When a neutral Li interstitial in YLuTa2O8 (P2) (24-atom cell) is calculated with PBEsol, the M_tot per cell is 1 Bohr magnetons and the highest spin magnetic moment among all atomic sites is 0.343 Bohr magnetons.